When orthorhombic Cu2O3 (Fdd2) is calculated with PBEsol+U+D3, the average volume per atom is 9.5 Å³ per atom. When orthorhombic Li2AgAuHfS4 (I222) is calculated with PET-OMAD-S+D3(BJ) (machine-learned potential), the average volume per atom is 19.5 Å³ per atom. When rhombohedral MnTiF6 (R-3) is calculated with AM05, the net spin moment is 0.62 Bohr magnetons per atom. When cubic AgCu4In (F-43m) is calculated with PBEsol, the electronic density of states near the Fermi level (within about 0.2 eV) is 0.378 states/eV per atom, the G_Hill is 43.68 GPa, the aggregate Young's modulus Y (VRH) is 117.8 GPa, the elastic stiffness constant C11 is 172.6 GPa, the elastic stiffness constant C12 is 108.7 GPa and the elastic stiffness constant C44 is 53.84 GPa. We ran Tersoff (force field) on SiO2 (C2) and found that its lowest zone-center optical phonon frequency (negative if imaginary) is 49.54 1/cm. When tetragonal Na2SbO3F (I4mm) is calculated with SevenNet-0 (machine-learned potential), the K_0 is 84 GPa. When monoclinic AgAuS (P21/m) (+2% biaxial strain in the (100) plane, other dimensions held) is calculated with SevenNet-l3i5+D3(BJ) (machine-learned potential), the lowest zone-center optical phonon frequency (negative if imaginary) is 23.18 1/cm. We ran PET-OMat-S (machine-learned potential) on triclinic La3AuS6 (P-1) (-3.6% biaxial strain in the (001) plane) and found that its average volume per atom is 25.5 Å³ per atom. When tetragonal UNI (P4/nmm) is calculated with LDA+U, the largest single-site spin moment (m_max) is 1.997 Bohr magnetons. We ran PBEsol+DMFT on B2 RuAl (Pm-3m) (-0.5% biaxial strain in the (110) plane) and found that its largest lasting magnetic moment of any d shell in the paramagnetic regime is 0.128 Bohr magnetons, its largest instantaneous d-shell moment m_inst is 1.405 Bohr magnetons and its quasiparticle mass enhancement 1/Z is 1.194. When tetragonal Zr8Pd (I4/mmm) (on the lattice of Ta8Pd) is calculated with HISS, the calculated bandgap energy is 0.00 eV. We ran r2SCAN+rVV10 on HgCN2 (P21/c) (-1.2% uniaxial strain along [001]) and found that its lowest zone-center optical phonon frequency (negative if imaginary) is 30.97 1/cm.